V4SiTe8 (F-43m) by r2SCAN (remark: doubtful) -> lowest zone-centre optic mode frequency (negative when imaginary) -404.2 cm⁻¹
intermetallic Ni2AuZn3 (P4/mmm), constrained to the Ni2AuCu3 lattice by MACE-MPA-0 (machine-learned potential) -> lowest zone-centre optic mode frequency (negative when imaginary) 88.04 cm⁻¹
ottemannite Sn2S3, (001)-plane biaxial strain: -0.5% by r²SCAN+rVV10 -> lowest zone-centre optic mode frequency (negative when imaginary) 33.58 cm⁻¹
intermetallic NiMn (R-3m) by MEAM (force field) -> lowest zone-centre optic mode frequency (negative when imaginary) 79.41 cm⁻¹
RbLiCdO2 (rubidium lithium cadmium oxide) (C2/m), +3% biaxial strain parallel to (001), zero out-of-plane strain by PBEsol -> lowest zone-centre optic mode frequency (negative when imaginary) 50.32 cm⁻¹
BSe (Fmm2) by rVV10 -> lowest zone-centre optic mode frequency (negative when imaginary) 117.7 cm⁻¹
CH4 (I-43m), at 1.5 GPa by PBEsol+D3(BJ) -> lowest zone-centre optic mode frequency (negative when imaginary) 232.7 cm⁻¹
TiRu3C (titanium ruthenium carbide) (Pm-3m) by MACE-MPA-0 (machine-learned potential) -> lowest zone-centre optic mode frequency (negative when imaginary) 63.33 cm⁻¹
intermetallic Ta2Sn (I4/mmm) by PBEsol -> lowest zone-centre optic mode frequency (negative when imaginary) 153.4 cm⁻¹
CdBe3Te4 (R3m) by PBEsol -> lowest zone-centre optic mode frequency (negative when imaginary) 32.23 cm⁻¹, average ε_∞ 7.963, directionally averaged long-wavelength refractive index 2.822, optical anisotropy Δn (n_e − n_o) 0.085
LaAlTe2 (Pm), -3.6% uniaxial strain along [001] by LDA -> lowest zone-centre optic mode frequency (negative when imaginary) 77.94 cm⁻¹
intermetallic V6Mo (R-3), (0001)-plane biaxial strain: -1.5% by PBEsol -> lowest zone-centre optic mode frequency (negative when imaginary) 158.3 cm⁻¹
ordered PbSe0.8Te0.2 (R-3m), (0001)-plane biaxial strain: -1% by r2SCAN -> lowest zone-centre optic mode frequency (negative when imaginary) 23.28 cm⁻¹
SbF3 (Cmcm) by r²SCAN+D3(BJ) -> lowest zone-centre optic mode frequency (negative when imaginary) -169.7 cm⁻¹
rock-salt AlN, (110)-plane biaxial strain: -1% by r2SCAN -> lowest zone-centre optic mode frequency (negative when imaginary) 485.2 cm⁻¹, direction-averaged lattice contribution to the thermal conductivity at 300 K 95.35 W m-1 K-1, average κ_L at 300 K (isotopically pure) 95.44 W m-1 K-1 [measured: unstrained AlN (P63mc): thermal conductivity 170 W/(m K) (packaging material)]
intermetallic MnFe2Ni (I4/mmm) by PBEsol (remark: doubtful) -> lowest zone-centre optic mode frequency (negative when imaginary) 197.9 cm⁻¹